| Crystal | Space group | System | Functional | Remark | Result |
|---|---|---|---|---|---|
| orthorhombic CaZnF$_{4}$ (calcium zinc fluoride) | Cmmm | - | DFT-PBEsol | - | calculated smallest direct gap 4.913 eV |
| hexagonal YPt$_{4}$B (yttrium platinum boride) | P6/mmm | - | DFT-PBEsol | - | heat of formation -0.8 eV/atom |
| CuNb | Pm-3m | - | DFT-r2SCAN | - | mean Fermi speed 4.224 10⁵ m/s |
| monoclinic MgGa$_{2}$S$_{2}$Se$_{2}$ | C2 | +1.5% (001) biaxial strain | DFT-PBEsol | - | m$_{e}$* 0.21 mₑ |
| monoclinic ordered PbSn$_{2}$S$_{1.5}$Se$_{1.5}$ | P2/m | +0.8% (001) biaxial strain | DFT-PBE | - | atomic volume 28 Å3/atom |
| orthorhombic ordered In$_{0.5}$Ga$_{0.5}$Te | I222 | -1% (010) biaxial strain | HSE06@PBE | doubtful: the k-points may have missed a band edge, or a crossing of bands | calculated energy band gap 0.5 eV |
| ordered SnS$_{1.5}$Se$_{0.5}$ | - | nanosheet, uniaxial strain ε$_{xx}$ = +6%, x ∥ shortest lattice vector | DFT (LDA) | - | ionization energy 6.7 eV |
| IrRhAl2 | P4/mmm | - | vdW-DF | doubtful: it includes the strain energy of another functional's geometry | heat of formation -1.0 eV/atom |